At the r2SCAN+rVV10 level, Cs2ReI6 [Fm-3m] shows a hole mass in the lightest direction of 1.13 mₑ, a hole mass in the heaviest direction of 1.13 mₑ, a density-of-states mass of the holes of 2.86 mₑ, a holes' distance to the next band at their edge of 0.02 eV, a holes' least distance to the next band, among the states near their edge of 0.00 eV and a distance from the holes' edge to the other spin's of 0.00 eV.

According to a calculation of effective masses (r2SCAN on HSE06's structure, without spin-orbit coupling), Li2Mg4O5 [R-3m] has a hole mass in the lightest direction of 1.84 mₑ, a holes' distance to the next band at their edge of 0.00 eV, an electrons' least distance to the next band, among the states near their edge of 1.14 eV and a holes' least distance to the next band, among the states near their edge of 0.00 eV.

According to a calculation of effective masses (r2SCAN on HSE06's structure, without spin-orbit coupling), SbAsO3 [R3m] has a hole mass in the lightest direction of 0.43 mₑ, a hole mass in the heaviest direction of 3.44 mₑ, a holes' distance to the next band at their edge of 1.64 eV, an electrons' least distance to the next band, among the states near their edge of 0.57 eV and a holes' least distance to the next band, among the states near their edge of 1.55 eV.

At the a calculation of effective masses (r2SCAN on HSE06+D3's structure, without spin-orbit coupling) level, In2ZnS4 [P63mc] shows a hole mass in the lightest direction of 0.55 mₑ, a holes' distance to the next band at their edge of 0.00 eV, an electrons' least distance to the next band, among the states near their edge of 0.39 eV and a holes' least distance to the next band, among the states near their edge of 0.00 eV.

According to r2SCAN+U, Fe3LaO6 [C2/m] has a hole mass in the lightest direction of 2.41 mₑ and a holes' distance to the next band at their edge of 0.00 eV.

According to a calculation of effective masses (r2SCAN on HSE06's structure, without spin-orbit coupling), GaSe [Pnnm] has a hole mass in the lightest direction of 0.43 mₑ, a hole mass in the heaviest direction of 1.38 mₑ, a holes' distance to the next band at their edge of 0.52 eV, an electrons' least distance to the next band, among the states near their edge of 0.62 eV, a holes' least distance to the next band, among the states near their edge of 0.12 eV and a mean mass of the heavier carrier in r2SCAN of 0.59 mₑ. In the lab, GaSe (phase not stated) shows a hole mass of 0.5 m_e (density-of-states, approximate value, p-type, Hall constant).

According to r²SCAN, BaCdTe2 [Pnma] has a hole mass in the lightest direction of 0.27 mₑ, a hole mass in the heaviest direction of 3.08 mₑ, a density-of-states mass of the holes of 1.38 mₑ, a holes' distance to the next band at their edge of 0.25 eV, a holes' least distance to the next band, among the states near their edge of 0.00 eV and a distance from the holes' edge to the other spin's of 0.00 eV.

At the r2SCAN+U level, alpha-FeNaO2 shows a hole mass in the lightest direction of 2.06 mₑ, a holes' distance to the next band at their edge of 0.00 eV, a distance from the electrons' edge to the other spin's of 0.00 eV and a distance from the holes' edge to the other spin's of 0.00 eV.

At the a calculation of effective masses (r2SCAN on HSE06's structure, without spin-orbit coupling) level, SnGaSbO6 [P312] shows a hole mass in the lightest direction of 1.07 mₑ, a hole mass in the heaviest direction of 12.18 mₑ, a holes' distance to the next band at their edge of 0.74 eV, a least vertical distance from the electrons' band to the next, near its edge, in r2SCAN of 4.93 eV and a holes' least distance to the next band, among the states near their edge of 0.00 eV.

According to a calculation of effective masses (r2SCAN on HSE06's structure, without spin-orbit coupling), chalcopyrite BeSiAs2 [I-42d] has a hole mass in the lightest direction of 0.35 mₑ, a hole mass in the heaviest direction of 0.36 mₑ, a holes' distance to the next band at their edge of 0.01 eV, an electrons' least distance to the next band, among the states near their edge of 0.00 eV, a holes' least distance to the next band, among the states near their edge of 0.00 eV and a mean mass of the heavier carrier in r2SCAN of 0.36 mₑ.